gaseous FeCp, name: (cyclopentadienyl)iron
functional: PBE0-D3(BJ)//ωB97X-D3(BJ)
remark: a ground state's spin is unsure
ionisation energy (vertical): 6.78 eV
adiabatic ionization energy: 6.62 eV

gaseous Ir(allyl)(CO)2, name: (allyl)dicarbonyliridium
functional: B2GP-PLYP-D3(BJ)//ωB97X-D3(BJ)
remark: not checked against measurements
ionisation energy (vertical): 8.37 eV
adiabatic ionization energy: 8.26 eV
VEA: 0.28 eV
adiabatic electron affinity Eea: 0.61 eV
anion vertical electron detachment energy (VEDE): 0.83 eV

gaseous TaF(OH), name: fluoro(hydroxo)tantalum
functional: r2SCAN-D4//ωB97X-D3(BJ)
remark: not checked against measurements; a ground state's spin is unsure
ionisation energy (vertical): 7.72 eV
adiabatic ionization energy: 7.31 eV
VEA: 0.72 eV
adiabatic electron affinity Eea: 0.72 eV
anion vertical electron detachment energy (VEDE): 0.76 eV

gaseous SnH2Me2, name: dihydridodimethyltin
functional: B2GP-PLYP-D3(BJ)//ωB97X-D3(BJ)
remark: not checked against measurements
ionisation energy (vertical): 10.08 eV
adiabatic ionization energy: 9.10 eV

gaseous RuO2(OH)2, name: dihydroxodioxoruthenium
functional: PBE0-D3(BJ)//ωB97X-D3(BJ)
remark: not checked against measurements; the double hybrid and the other functionals disagree
ionisation energy (vertical): 10.38 eV

gaseous Ru(allyl), name: (allyl)ruthenium
functional: CCSD(T)//ωB97X-D3(BJ)
remark: not checked against measurements
ionisation energy (vertical): 6.68 eV
adiabatic ionization energy: 6.60 eV

gaseous Ga(vinyl), name: vinylgallium
functional: CCSD(T)//ωB97X-D3(BJ)
remark: not checked against measurements
ionisation energy (vertical): 8.15 eV
adiabatic ionization energy: 7.98 eV

gaseous C2HF5, name: pentafluoroethane
functional: PBE0-D3(BJ)//ωB97X-D3(BJ)
ionisation energy (vertical): 13.10 eV
adiabatic ionization energy: 11.70 eV

gaseous PbOCl2, name: dichlorooxolead
functional: B2GP-PLYP-D3(BJ)//ωB97X-D3(BJ)
remark: not checked against measurements
ionisation energy (vertical): 10.44 eV
adiabatic ionization energy: 10.07 eV
VEA: 2.49 eV
adiabatic electron affinity Eea: 3.94 eV

gaseous Ag(N2), name: (dinitrogen)silver
functional: PBE0-D3(BJ)//ωB97X-D3(BJ)
remark: not checked against measurements
ionisation energy (vertical): 7.52 eV
adiabatic ionization energy: 7.02 eV
VEA: 1.10 eV
adiabatic electron affinity Eea: 1.14 eV
anion vertical electron detachment energy (VEDE): 1.14 eV

gaseous NiH(acac), name: (acetylacetonato)hydridonickel
functional: PBE0-D3(BJ)//ωB97X-D3(BJ)
remark: not checked against measurements
ionisation energy (vertical): 8.63 eV
adiabatic ionization energy: 8.25 eV
VEA: 0.71 eV
adiabatic electron affinity Eea: 1.17 eV
anion vertical electron detachment energy (VEDE): 1.45 eV

gaseous AlH2(OH2), name: aquadihydridoaluminium
functional: ωB97M-V//ωB97X-D3(BJ)
remark: not checked against measurements
ionisation energy (vertical): 6.58 eV
adiabatic ionization energy: 5.45 eV
adiabatic electron affinity (anion is a weakly bound complex of fragments): 1.01 eV
vertical detachment energy (VDE) of the anion as a loosely bound fragment complex: 1.92 eV

gaseous ScBr3, name: scandium tribromide
functional: ωB97M-V//ωB97X-D3(BJ)
remark: not checked against measurements
ionisation energy (vertical): 10.73 eV
adiabatic ionization energy: 10.13 eV
VEA: 1.85 eV
adiabatic electron affinity Eea: 2.14 eV
anion vertical electron detachment energy (VEDE): 2.39 eV

gaseous SbOF, name: fluorooxoantimony
functional: CCSD(T)//ωB97X-D3(BJ)
remark: not checked against measurements
ionisation energy (vertical): 10.90 eV
adiabatic ionization energy: 10.48 eV
VEA: 1.36 eV
adiabatic electron affinity Eea: 1.57 eV
anion vertical electron detachment energy (VEDE): 1.62 eV

gaseous WCp(NO), name: (cyclopentadienyl)(nitrosyl)tungsten
functional: B2GP-PLYP-D3(BJ)//ωB97X-D3(BJ)
remark: not checked against measurements; a ground state's spin is unsure
ionisation energy (vertical): 6.75 eV
adiabatic ionization energy: 6.60 eV

gaseous V(OiPr)2, name: diisopropoxovanadium
functional: PBE0-D3(BJ)//ωB97X-D3(BJ)
remark: not checked against measurements
ionisation energy (vertical): 7.05 eV
adiabatic ionization energy: 6.87 eV
VEA: 0.13 eV
adiabatic electron affinity Eea: 0.18 eV
anion vertical electron detachment energy (VEDE): 0.18 eV

gaseous PtCl4, name: platinum tetrachloride
functional: r2SCAN-D4//ωB97X-D3(BJ)
remark: not checked against measurements
ionisation energy (vertical): 10.18 eV
VEA: 4.61 eV
adiabatic electron affinity Eea: 4.71 eV
anion vertical electron detachment energy (VEDE): 4.77 eV

gaseous Rh(acac)(cod), name: (acetylacetonato)(1,5-cyclooctadiene)rhodium
functional: PBE0-D3(BJ)//ωB97X-D3(BJ)
remark: not checked against measurements
ionisation energy (vertical): 6.95 eV
adiabatic ionization energy: 6.78 eV

gaseous CrMe2, name: dimethylchromium
functional: PBE0-D3(BJ)//ωB97X-D3(BJ)
remark: not checked against measurements
ionisation energy (vertical): 7.89 eV
adiabatic ionisation potential (AIP) for forming the rearranged cation: 6.30 eV
VEA: 0.24 eV
adiabatic electron affinity Eea: 0.89 eV
anion vertical electron detachment energy (VEDE): 1.58 eV

gaseous MgCl(OtBu), name: (tert-butoxo)chloromagnesium
functional: ωB97M-V//ωB97X-D3(BJ)
remark: not checked against measurements
ionisation energy (vertical): 9.53 eV
adiabatic ionization energy: 8.99 eV
VEA: 0.15 eV
adiabatic electron affinity Eea: 0.65 eV
anion vertical electron detachment energy (VEDE): 1.49 eV

gaseous GaMe3(PH3), name: trimethyl(phosphine)gallium
functional: PBE0-D3(BJ)//ωB97X-D3(BJ)
remark: not checked against measurements
ionisation energy (vertical): 8.76 eV
adiabatic ionization energy: 7.83 eV

gaseous Zn(nPr), name: propylzinc
functional: B2GP-PLYP-D3(BJ)//ωB97X-D3(BJ)
remark: not checked against measurements
ionisation energy (vertical): 6.93 eV
adiabatic ionization energy: 6.80 eV
VEA: 0.63 eV
adiabatic electron affinity Eea: 0.77 eV
anion vertical electron detachment energy (VEDE): 0.82 eV

gaseous AuF3, name: gold trifluoride
functional: r2SCAN-D4//ωB97X-D3(BJ)
remark: not checked against measurements
ionisation energy (vertical): 12.14 eV
adiabatic ionization energy: 12.06 eV
VEA: 3.83 eV
adiabatic electron affinity Eea: 4.27 eV
anion vertical electron detachment energy (VEDE): 4.75 eV

gaseous WCl5(SH), name: pentachloro(sulfanyl)tungsten
functional: r2SCAN-D4//ωB97X-D3(BJ)
remark: not checked against measurements
ionisation energy (vertical): 9.69 eV
adiabatic ionization energy: 9.01 eV
VEA: 3.43 eV
adiabatic electron affinity Eea: 3.79 eV
anion vertical electron detachment energy (VEDE): 3.88 eV